At the r²SCAN level, a Si vacancy with added 2 H near the interface of nitrided SiO2 on 4H-SiC(11-20) (2.2 Å into the 4H-SiC from interface 1) (remark: one site in one model; a metastable level in HSE06; the passivant doesn't stay bonded at the defect; the defect moves or rebonds away from this site; includes a wider rearrangement of the stack; its rebonding leaves an atom further out short of a bond; its depth differs with its charge; the same calculation in HSE06 missed its lab check) shows an ε(+4/+3) − E_VBM, 4H-SiC of 0.19 eV.